First-principles data

| Crystal | System | Theory | Remark | Distance from Hf to its nearest bonded O neighbour [Å] | Maximum Hf–O bond length [Å] | Hf(surface)-Cl(adsorbate) bond distance [Å] |
|---|---|---|---|---|---|---|
| amorphous HfO2 with 6.7 OH groups/nm² | surface Hf atom (bonded to 6 O, and to Cl of the adsorbate; 3.2 Å below the adsorbate-free surface's top heavy atom) beside intact adsorbed MoOCl4, coverage 0.84 per nm² | r2SCAN+rVV10 | one small patch, and a learned potential made the glass; at best metastable, as a reacted form is lower; a bond of the surface opens | 1.99 | 2.38 | 2.86 |